hexagonal MoN (P63/mmc), neutral vacancy on the nitrogen sublattice (V_N), supercell size: 32 atoms / LAK / density of states within about 0.4 eV of the Fermi energy: 0.412 states/eV per atom